DFT (r2SCAN) gives a Mg substitutional on Hf complexed with a vacancy on the O sublattice in baddeleyite-type hafnia (remark: the host may rearrange around Mg_Hf–v_O(+2)) a metastable transition level ε(2+/+) measured from the VBM of 0.20 eV.